[PBE] monoclinic W2Ti (0 0 1) surface (#12), 9.0 Å slab: density of states within about 0.2 eV of the Fermi energy = 0.992 states/eV per atom
[r²SCAN] PbTe, 2D sheet: ionization energy = 4.6 eV
[PBE+D3(BJ)] diamond-cubic Ge (Fd-3m), (001) surface, 7.1 Å film, hydrogen-capped: electron affinity χ = 3.5 eV
[PBEsol] monoclinic FeKSe2 (#15): maximum spin magnetic moment on a single atom = 2.691 Bohr magnetons [experiment: ordered moment = 3 μB (for Fe, moment perpendicular to chain)]
[r²SCAN] hexagonal GaCo3 (0001) surface (#194), 8.1 Å slab (remark: doubtful: it includes the strain energy of another functional's geometry): surface energy per unit area = 1.5 J m⁻²
[PBEsol] rhombohedral V3Al3N8 (#146), carbon at the nitrogen position (next to 3 Al), 6.25% C-doped (remark: doubtful: the moment doesn't fit the electron count, so bands are partly filled on this k-mesh): calculated largest energy gap near the Fermi level = 0.570 eV, calculated electronic gap between occupied and empty levels = 0.000 eV
[PBE] NaLiO8Cl2 (Amm2), (010) surface, 3.4 Å film: average nearest-neighbor distance = 1.594 angstrom, slab thickness between the outermost nuclei = 2.389 angstrom, shortest interatomic distance d_min = 1.437 angstrom
[LDA] LiTiO2 (P4/mmm), (110) surface, 10.5 Å film (remark: doubtful: it includes the strain energy of another functional's geometry): surface energy per unit area = 1.1 J m⁻²